Simulation summary

α-Bi<sub>2</sub>Se<sub>3</sub>, 2D sheet, 3-layer by PBE+D3(BJ) -> electron effective mass 0.10 m_0